| formula | case | method | remark | result |
|---|---|---|---|---|
| β-Ga2O3 | Pb-on-Ga substitution, octahedrally coordinated Ga site, q = +1, defect density 1e20 cm⁻³, without phonon-carrier scattering, orientation-averaged | HSE06 (partly with r2SCAN force constants) + T-matrix and Boltzmann transport | the same calculation in r2SCAN missed its lab check on dopants that give free carriers; the defect's scattering is probably a little low | κ_lat at 300 K with the defect modeled as a pure force-constant perturbation 15.2 W/mK |
| 3C-SiC | W-on-Si substitution, uncharged, 2 unpaired e⁻ | HSE06 (partly with r2SCAN force constants) + T-matrix and Boltzmann transport | the same calculation in r2SCAN missed its lab check; leaves out scattering by the defect's spin or reorientation; from a small supercell, whose images affect the defect strongly | lattice thermal conductivity at 300 K for a defect concentration of 1 × 10¹⁷ cm⁻³ 537 W/mK; κph (T = 300 K, n_def = 1 × 10¹⁸ cm⁻³) 512 W/mK; lattice heat conductivity for 1 × 10¹⁹ defects per cubic centimeter at 300 K 404 W/mK; lattice thermal conductivity (LTC) with 1 × 10^20 defects/cm^3 at T = 300 K 184 W/mK |